low-cristobalite SiO₂(101) with 4.9 F per nm², ligand transfer F* + SiCl4 → Cl* + SiFCl3, which hands Cl to a top Si atom (originally bonded to 3 O and 1 F), 1.63 nm² supercell by rev-vdW-DF2//r2SCAN+rVV10 (remark: not checked against measurements) -> adsorption energy before reaction (negative if bound) -0.30 eV, energy of the separated products relative to the separated reactants 0.00 eV, energy of the adsorbed product state with respect to the separated reactants -0.32 eV, E_des of the gaseous product 0.32 eV
polar orthorhombic (Pca21) Hf0.5Zr0.5O2 with Ta on 3.12% of the cation sites and N on 1.56% of the anion sites, stress-free, one quasi-random Zr16Hf15TaO63N cell, single domain, axis 1 the long one and 3 along the polarization as counted from fluorite by r2SCAN+rVV10 (remark: not checked against measurements) -> elastic stiffness constant C44 93 GPa, elastic stiffness constant C55 94 GPa, elastic stiffness constant C66 133 GPa
otherwise H-terminated 4H-SiC(11-20), reaction H(g) + Cl* → HCl(g) (abstraction by a radical) at a surface Si atom, H adsorbed on a neighbouring C atom, 1.07 nm² slab cell by rev-vdW-DF2//r2SCAN+rVV10 (remark: r2SCAN+rVV10 missed its lab check on barriers) -> barrier height referenced to the adsorbed state 0.31 eV, relative energy of the transition state (zero = separated reactants) 0.23 eV, reverse reaction barrier relative to the adsorbed product state 0.31 eV, Ea,overall incl. desorption (largest energy increase from any state to a later one) 0.31 eV
amorphous TiO₂ with 4.1×10¹⁴ OH/cm², H2 adsorbed on a full inhibitor layer of aniline (bound by aniline + OH* → C6H6N* + H2O; 2.7 per nm²), 1.46 nm² periodic slab, gas held at 10 Pa by transition-state theory on HSE06-D3(BJ)//r2SCAN+rVV10 (remark: r2SCAN+rVV10 missed its lab check on layers' densities and losses; one patch of a glass that a learned potential made) -> log10 of the equilibrium site occupancy (fraction of sites) by the intact molecule at 250 °C, neglecting reactions -7.3
amorphous In-Ga-Zn-O (In:Ga:Zn = 2:2:1), Ga atom (neighbours O at 1.83, 1.93, 1.93, 2.00 and 2.09 Å; nearest metal In at 3.06 Å; 4.19 Å from the defect) at interstitial H (charge 0; as H on metal; nearest metals Zn at 1.7 Å, Ga at 1.9 Å, In at 2.9 Å, Ga at 3.1 Å and In at 3.1 Å) by DFT-r2SCAN (remark: a learned potential made the glass; the structure isn't a minimum in HSE06; this method's Ga and In couplings were 30 to 70% too small in two measured radicals; the isotropic part lacks core polarization; this form is never the stable one in HSE06) -> ⁶⁹Ga Fermi-contact hyperfine constant -32.4 MHz, principal hyperfine parameter Aii(⁶⁹Ga), smallest by absolute value -30.7 MHz, principal value of A(⁶⁹Ga) with the second-largest magnitude -33.1 MHz, gallium-69 principal hyperfine parameter A of largest magnitude -33.5 MHz
alpha-Al2O3 (space group R-3c), C on Al's site next to C on O's site, charge +3, C1 symmetry, atom: the defect's C with the shorter distance to its nearest O, with 3 O and 1 C as neighbours by DFT-r2SCAN (remark: the structure may be metastable in r2SCAN) -> largest principal self-force constant with all other atoms frozen 57.2 eV/Å², middle eigenvalue of the on-site force-constant matrix with all other atoms held fixed 42.7 eV/Å², on-site IFC (softest axis, other atoms fixed) 23.6 eV/Å²
C–C bond cleavage in C2* to give 2 C* on Mo(321) by harmonic transition-state theory on RPBE//rev-vdW-DF2 -> 200 °C forward rate constant, log10(k/s⁻¹) -3.7, 300 °C forward rate constant, log10(k/s⁻¹) -0.7, 400 °C forward rate constant, log10(k/s⁻¹) 1.4, lg(k_rev/s⁻¹) at 300 °C, site-normalised, unit coverages 2.2
the gas-phase protolysis BCl3 + NH3 → BCl2NH2 + HCl by ωB97X-D3(BJ) -> ΔS‡(298 K, 1 bar) relative to separated reactants on the singlet surface -140.3 J/(mol K), zero-point energy correction to the activation enthalpy from separated reactants (singlet pathway) -0.6 kJ/mol
gas-phase ion-pair formation e⁻ + GaMe2(OH2) → GaMe2⁻ + H2O⁺ + e⁻ by B2GP-PLYP-D3(BJ)//ωB97X-D3(BJ) (remark: not checked against measurements) -> thermodynamic threshold energy at 0 K 11.83 eV
a-HfO₂ between two TiN(001) contacts (5.2 extra O/nm²), added B atom (bonded to 3 O at 1.36 to 1.42 Å; 2.4 Å into the amorphous HfO2 from the electrode's outer plane) at interstitial B (2.4 Å into the amorphous HfO2 from the electrode's outer plane) in a stack by PBEsol ΔSCF on r2SCAN geometries (remark: atoms' shifts narrowly missed their lab check; one small model of the interface; the stack has a lower, rebuilt form; includes a wider rearrangement of the stack; the oxide's binding energies are probably too high) -> B 1s BE (vs. EF, calibrated to one measured line) 192.21 eV
amorphous InGaZnO₄ quenched at 3 K/ps, O atom (bonded to 2 Ga and 1 Zn; 2.65 Å from the defect) at an O vacancy (charge 0; the missing O was bonded to 2 In and 1 Ga; nearest metals Ga at 1.5 Å, In at 1.8 Å, In at 2.4 Å, Zn at 3.2 Å and Zn at 3.2 Å) by DFT-r2SCAN (remark: such values missed their lab check; a learned potential made the glass) -> ¹⁷O quadrupole coupling constant (C_Q) 5.12 MHz, quadrupolar asymmetry parameter ηQ 0.27
clean m-HfO₂(-111), C atom (in C3H8N; bonded to 3 H and N) of the adsorbed product of the step Hf(NEtMe)4 → Hf(NEtMe)3* + NEtMe*, surface coverage 0.76 nm⁻² by HSE06 ΔSCF on r2SCAN+rVV10 geometries (remark: its lab check passed, but had no case like this; the product may have lower forms) -> binding energy Eb of the carbon 1s level with respect to the vacuum level of the surface without adsorbates (calibrated to one measured line) 290.10 eV
In dangling-bond defect (two In–P back bonds, one In–O) in the interfacial region of Al₂O₃ on In-terminated InP(001), 0.5 Å into the InP from interface 1, the upper cation-terminated (001) face of InP against Al2O3, total charge +1, reaction: In-H + H in a bond of the channel → bare In + H2 by DFT-r2SCAN (remark: one path at one site in one model; the bonds that change differ from those named; an end point may not be fully relaxed; the path dips below its start; not checked against measurements) -> ETS − EIS 1.16 eV, reaction energy (negative = exothermic) 0.06 eV
the reaction NO* → N* + O* on Ru(0001) by harmonic transition-state theory on r2SCAN+rVV10//rev-vdW-DF2 (remark: the same calculation in rev-vdW-DF2 missed its lab check on barriers) -> 200 °C forward rate constant, log10(k/s⁻¹) 3.9, 300 °C forward rate constant, log10(k/s⁻¹) 5.5, 400 °C forward rate constant, log10(k/s⁻¹) 6.6, lg(k_rev/s⁻¹) at 300 °C, site-normalised, unit coverages -17.3
clean W(110) surface, tetrakis(dimethylamido)hafnium adsorbed on a full inhibitor layer of butylamine (bound by BuNH2 → C4H10N* + ½ H2; 6.1 per nm²), less one molecule per cell,, 1.48 nm² periodic slab, gas held at 10 Pa by transition-state theory on rev-vdW-DF2//r2SCAN+rVV10 (remark: not checked against measurements; with estimated vibrations) -> log10 of the equilibrium site occupancy (fraction of sites) by the intact molecule at 250 °C, neglecting reactions -11.1
(hexafluoroacetylacetonato)(vinyltrimethylsilane)copper adsorbed on bare Cu(111), associative (non-dissociative) adsorption at 0.67 nm⁻² by r2SCAN+rVV10 (remark: partly dissociated, with a bond stretched by over 18%) -> shortest bond from adsorbed Cu to substrate Cu 2.45 Å, min. d(O–Cu), adsorbate O to surface Cu 2.19 Å, maximum change in Cu–O bond length upon adsorption 0.446 Å, maximum change in Cu–C bond length upon adsorption 0.146 Å, largest change in C-C bond length on adsorption -0.022 Å
wurtzite ZnO, Si_Zn-V_Zn associate, charge +1, spin 1/2, about C1 symmetry, nucleus: O with 4 Zn at 1.96 to 1.99 Å, 3.01 Å from the atom with the most spin by r2SCAN on HSE06 geometries (remark: in a test radical the isotropic part was over 25% off the all-electron value) -> isotropic hyperfine interaction with the oxygen-17 nucleus -5.25 MHz, ¹⁷O anisotropic hfi parameter (A∥ − a)/2 -7.98 MHz
sinoite (Si₂N₂O), F_O-V_Si associate, charge -2, spin 1/2, about C1 symmetry, nucleus: F with 1 Si at 1.58 Å, part of the defect, 3.0 Å from the atom with the most spin by DFT-HSE06 -> Voronoi spin population of the atom 0.001 electrons, net p-electron spin within the atom's projector augmented-wave sphere 0.001 electrons
conversion of CH₃C(O)OOH and Ge(GeH₃)₄ to CH₃COOH and Ge(GeH₃)₃(OGeH₃) in an aqueous medium, purely implicit solvation in pure water, undissociated molecules at 1 M by r2SCAN-D4/SMD//B3LYP-D4 (remark: checked against only a few measurements) -> reaction free energy at 25 °C -316.9 kJ/mol
amorphous In-Zn oxide (In:Zn = 1:3), Zn atom (bonded to 4 O at 1.95 to 2.05 Å), defect-free, quenched sample 2 by LAK on r2SCAN geometries (remark: such values missed their lab check; a learned potential made the glass) -> ⁶⁷Zn NMR quadrupolar coupling parameter C_Q 19.7 MHz
diamond cubic Si, C_Si-Nᵢ associate, charge 0, spin 1/2, about C1 symmetry, nucleus: Si with 1 N at 1.73 Å, 1 C at 1.91 Å and 1 Si at 2.37 Å, with the most spin by DFT-HSE06 (remark: the isotropic part lacks core polarization) -> Fermi-contact hyperfine coupling a for silicon-29 -243 MHz, ²⁹Si anisotropic hyperfine parameter b (with A∥ = a + 2b) -48.5 MHz
bare C54-TiSi₂(001) slab, reaction HfCp(NMe2)3 → Hf(NMe2)3* + C5H5* (HfCp(NMe2)3 = (cyclopentadienyl)tris(dimethylamido)hafnium), surface cell area 1.57 nm² by optB88-vdW//r2SCAN+rVV10 (remark: not checked against measurements; other bonds change too; the slab has a lower form) -> reaction energy from the separated reactants to the adsorbed products -2.32 eV
gas-phase reaction NiCp(allyl) → NiCp + allyl by a collision-limit estimate on ωB97M(2)//PBE0-D3(BJ) (remark: not checked against measurements; far from the other functionals) -> common logarithm of an upper bound on the high-pressure-limit rate constant in s⁻¹ at 200 °C -25.4, common logarithm of an upper bound on the high-pressure-limit rate constant in s⁻¹ at 300 °C -17.5, common logarithm of an upper bound on the high-pressure-limit rate constant in s⁻¹ at 400 °C -11.9
CaCu₄In (space group F-43m, No. 216) by r2SCAN + SOC (remark: not checked against measurements) -> resistivity–mean free path product, constant-λ approximation 11.8 ×10⁻¹⁶ Ω m²